ordered Ge0.75Si0.25 in P2_1/m by r2SCAN => min. Si–1NN distance 2.383 angstrom, longest Si bond length in the first coordination shell 2.420 angstrom